HSE06 gives monoclinic Sn2Al2O7 (C2/c, No. 15) a calculated least direct gap of 4.03 eV, a calculated band gap with spin-orbit coupling of 4.03 eV, a density of 4.72 g/cm³ and an energy above competing phases of 132 meV/atom. r2SCAN gives interstitial Cl in HfTaN2 (Pbcm) (remark: with the framework broken) a binding energy of one added Cl atom of -7.54 eV. HSEsol gives NaAg7Mg16Al8Te32 (I-42m) a calculated band gap of 2.64 eV. r2SCAN gives Pt2ZnAl (P4/mmm) a net moment of 0.00 μB/atom. the study of adsorption in HSE06 (starting from r2SCAN+rVV10's structures) gives a (0 1 0) slab of orthorhombic terbium(III) telluride (Fddd, No. 70) an adsorption energy of O by HSE06 of 0.56 eV, an adsorption energy of S by HSE06 of -0.19 eV and an adsorption energy of O less that of S by HSE06 of 0.75 eV. r2SCAN predicts that rhombohedral BiLi5 (R-3m, No. 166) has an energy of formation of -0.35 eV/atom. r2SCAN gives a neutral Pd vacancy (VPd) in rhombohedral Ga4CuPd3 (R3, No. 146) a change of the net moment by a vacancy of 0.00 μB. PBEsol gives orthorhombic SnZr2Y (Cmcm, No. 63) a shear modulus of 43 GPa and a Young's modulus of 109 GPa. HSE06 gives monoclinic AlGaAg2O4 (P2/m, No. 10) a calculated band gap of 2.40 eV. r2SCAN predicts that rhombohedral yttrium carbodiimide (R-3c, No. 167) has a bulk modulus of 80 GPa. PBEsol predicts that Sc3AlN2 (P63/mmc) has a volume of 14.2 Å³/atom. r2SCAN+rVV10 gives a (0 1 3) slab of orthorhombic RuFeEr (Imma, No. 74) a surface energy of 2.20 J/m2. r2SCAN gives tetragonal GeSiSe4 (I-4, No. 82) a net moment of 0.00 μB/atom. the study of a defect in DD-RSH-CAM (with r2SCAN's lattice and size correction) predicts that a substitutional Bi impurity at the Ti site (BiTi) in orthorhombic TiSc2O5 (Cmc2_1, No. 36) has a defect's donor level by DD-RSH-CAM, below the conduction-band bottom of 3.22 eV, a defect's acceptor level by DD-RSH-CAM, above the valence-band top of 3.43 eV and a defect's deepest level by DD-RSH-CAM, from the nearer band edge of 3.22 eV. r2SCAN+rVV10 predicts that orthorhombic InAsS3 (Cmc2_1, No. 36) has an energy of formation of -0.44 eV/atom. RPBE against the same structure relaxed again gives cubic TlDy (Pm-3m, No. 221) (compare: structure) an energy in RPBE above the lower structure in its try's report of -16 meV per atom. r2SCAN predicts that a (2 1 0) slab of triclinic CoBi17Y6O36 (P1, No. 1) has a surface energy of 0.44 J/m2. r2SCAN gives a (1 1 0) slab of cubic Co8Mn3Si5 (Pm-3m, No. 221) a surface energy of 2.22 J/m2. r2SCAN+U gives triclinic W8NiZn15O32 (P1, No. 1) a volume of 13.3 Å³/atom. r2SCAN gives Sc2ZnN (P63/mmc) an energy of formation of -1.13 eV/atom. r2SCAN with the RPA's correction predicts that L12 SnPd3 (Pm-3m, No. 221) has a mean energy of a set of vacancies with the RPA's correction of 1.68 eV. RPA on RPBE's orbitals, for r2SCAN's lowest face gives β′-CdAg a surface energy by the RPA of 1.08 J/m². r2SCAN+U gives AgMnPO4 (P-1) a density of 4.97 g/cm³ and an energy above competing phases of -8 meV/atom. r2SCAN predicts that tetragonal Ni31Nb (I4/mmm, No. 139) has a density of 9.25 g/cm³, an energy above competing phases of 28 meV/atom, a cohesive energy of 4.72 eV/atom and a states at Fermi level of 1.22 per eV per atom. r2SCAN+rVV10 predicts that orthorhombic strontium plumbate (Pnma, No. 62) has an elongation of the equilibrium shape of 1.28, a flatness of the equilibrium shape of 1.101, a mean surface energy of the equilibrium shape of 0.91 J/m², a formation energy of a 5 nm particle of -1.791 eV per atom and a sphericity of the equilibrium shape of 0.93. r2SCAN gives monoclinic GaCo3FeDy (P2/m, No. 10) (remark: 4f moments left out) a largest atomic moment of 2.81 μB, a magnetisation of 0.00 T, a size of the spin polarisation at Fermi level of 0.00 % and a lead of parallel spins over the best other order of -14 meV per magnetic atom. r2SCAN gives a (3 3 1) slab of cubic ZnCo7Si16 (Fm-3m, No. 225) (no spin) a surface energy of 1.72 J/m2. r2SCAN+rVV10 gives monoclinic InCdAgS3 (Cm, No. 8) a shear modulus of 14 GPa and a Young's modulus of 38 GPa. r2SCAN predicts that a (1 1 0) slab of CsCl-type CdGd (Pm-3m, No. 221) (remark: on (110), with the saddle 0.42 eV below the gas) has a barrier to splitting gaseous H2O in r2SCAN of 0.00 eV. r2SCAN gives the (010) surface of ZrFe15Pt40 (P1) a surface energy of 2.08 J/m2. r2SCAN predicts that a neutral Sr vacancy (VSr) in orthorhombic AgMgSr (Pnma, No. 62) (Sr-rich) has a defect formation energy of 2.00 eV. r2SCAN predicts that tetragonal Ir2LaSi2 (P4/nmm, No. 129) has a shear modulus of 70 GPa and a Young's modulus of 186 GPa.